Computed values

compound, symmetry, system, functional, remark, result
Ba₂RuZnO₆, Fm3̄m, "under uniaxial strain of +2% in the [111] direction, other dimensions fixed", GGA-PBEsol, not the ground state, lowest optical phonon at the zone centre (negative if imaginary) 104.9 cm⁻¹
TaAl2Cu, P4/mmm, -, SG4, -, "resistivity times mean free path, ρλ (in the basal plane) 16.38 10⁻¹⁶ Ω m²; resistivity times mean free path, ρλ (along c) 13.57 10⁻¹⁶ Ω m²"
Ca₂Fe₄B₄ON, Cmmm, -, GGA-PBEsol, -, longitudinal speed of sound in a polycrystal 7.637 km/s; transverse speed of sound in a polycrystal 3.899 km/s; elastic Debye temperature 596.8 K
lithium tetraiodoaluminate, I4̄, -, GGA-PBEsol, doubtful: it relaxed to a cell whose proportions differ from the given one's by over 8%, static dielectric constant 4.9